DFT results

ordered In0.125Al0.875N (space group Cm, #8), Cr(Al), an ordered alloy, on the 4b site with 4 N neighbours at a mean 1.89 Å by HSE (remark: less sure for a partly filled d or f shell; a charge may not be stable; the host's gap may be too narrow; this method missed its lab check) → transition level above valence band (+2/+1) 0.25 eV, transition level below conduction band (+2/+1) 4.30 eV
MoBr4(ads) on the mixed Mo–Si termination of tetragonal MoSi2(110) by detailed balance with unit sticking on r2SCAN+rVV10//rev-vdW-DF2 (remark: the same calculation in rev-vdW-DF2 missed its lab check on binding energies) → log10 of the desorption rate constant in s⁻¹ (200 °C) -38.7, log10 of the desorption rate constant in s⁻¹ (300 °C) -28.7, log10 of the desorption rate constant in s⁻¹ (400 °C) -21.8
the aqueous cleavage of the Si-N bond of Si(NH2)2(OH)-NHSiH3 (a cluster model of silicon nitride) by OH⁻ with N(CH3)4⁺, 3 further explicit waters, etchant at 1 mol/L, its parts already together, associative path by r2SCAN-D4/SMD//B3LYP-D4 (remark: this method missed its lab check; ωB97M-V's Si-N barriers are far below those from measured etch rates) → Gibbs energy barrier at 25 °C (largest rise from the reactants or any minimum reached first) 62.2 kJ/mol, log10 of the Eyring rate per bond in s⁻¹ (25 °C, 1 mol/L of preassociated etchant) 1.9
scission of surface-bound Mo(CO)6 into surface-bound Mo(CO)5 and CO on Mo(321) by rev-vdW-DF2 (remark: this method missed its lab check; no saddle, as the path falls straight to the products) → energy of the proposed path's top above the adsorbed reactant 0.34 eV, energy of the proposed path's top relative to the gas-phase reactant -5.01 eV
aqueous cleavage of the Si-Si bond of SiH2(OH)-SiH2PH2 (a cluster model of phosphorus-doped silicon) by F⁻, 3 further explicit waters, etchant at 1 mol/L, associative path by DLPNO-CCSD(T)/CBS//B3LYP-D4 plus ωB97M-V/SMD solvation (remark: this method missed its lab check; the change with temperature is unreliable) → log10 of the Eyring rate per bond in s⁻¹ (80 °C, 1 mol/L of etchant) 2.7
bare (110) face of NiAl, C atom (bonded to 3 H and C; one of 3 alike) of intact adsorbed AlEt3, coverage 1.08 per nm² by r2SCAN ΔSCF on r2SCAN+rVV10 geometries (remark: not checked against measurements; the hole is probably overscreened in this small cell; a charge-transfer final state, so the main line may lie higher) → core-level C 1s binding-energy shift (relative to C bonded to 3 H and C in gaseous AlEt3, after adding the adsorbate-free surface's work function) -1.13 eV, final-state (screening) part of the C 1s shift (relative to C bonded to 3 H and C in gaseous AlEt3, after adding the adsorbate-free surface's work function) -1.59 eV
isolated Cu_ad on Ir(111) with a 1/4 ML Cl adlayer by RPBE (remark: not checked against measurements; the adatom is metastable, as it's lower once it enters or rearranges the surface; it may sink or react before it hops; it has partly or wholly broken a bond of the surface; the added element's arrangement is assumed) → hopping diffusion barrier in the easiest direction 0.416 eV
gallium arsenide (GaAs), V(Ga), net spin 1 μB at charge -2 and 0 μB at charge -3 by r²SCAN (remark: such barriers missed their lab check, and real ones can be far lower) → classical capture barrier from the configuration-coordinate curves (electron capture at charge -2) 0.06 eV
the aqueous cleavage of the Ge-F bond of Ge(OH)3-F by acid hydrolysis with H3O⁺, 3 further explicit waters, etchant at 1 mol/L, associative path by r2SCAN-D4/SMD//B3LYP-D4 (remark: this method missed its lab check; the change with temperature is unreliable; probably too high, as the hydronium must stay beside the bond) → log10 of the Eyring rate per bond in s⁻¹ (80 °C, 1 mol/L of etchant) 2.8, log10 of the Eyring rate per bond in s⁻¹ (160 °C, 1 mol/L of etchant) 2.6
gas-phase dissociative ionization e⁻ + c-C4H3F5 → C4H3F4⁺ (SMILES F[C]1CC(F)C1(F)F) + F + 2 e⁻, parent molecule: 1,1,2,2,3-pentafluorocyclobutane by B2GP-PLYP-D3(BJ)//ωB97X-D3(BJ) (remark: this method's mean absolute error is over its lab check's limit) → thermochemical threshold energy at 0 K 13.57 eV
SeEt2 adsorbed on hydroxylated α-Al2O3(0001), with 15.3 bridging OH per nm², coverage 0.73 per nm², intact by HSE06-D3//r2SCAN+rVV10 (remark: not checked against measurements) → adsorption energy (negative if bound) -0.81 eV
monoclinic arsenic triselenide, Al(As), on the 4e site with 3 Se neighbours at a mean 2.42 Å, with the pure elements as reservoirs by HSE (remark: a lower state may be missing; not checked against measurements) → formation energy with Fermi level at valence band top (charge -2) 2.27 eV